First-principles data

PET-OMat-S (machine-learned potential) gives Ti4MoSe8 [C2/m, No. 12] a G_VRH of 42.51 GPa, a modulus of elasticity (Hill average) of 102.9 GPa, an isotropic Poisson ratio (VRH) of 0.210, an isotropic aggregate VP of 4.537 km s⁻¹, a transverse wave speed cT in a polycrystalline solid of 2.748 km s⁻¹ and a Debye temperature from elastic constants of 328.5 K.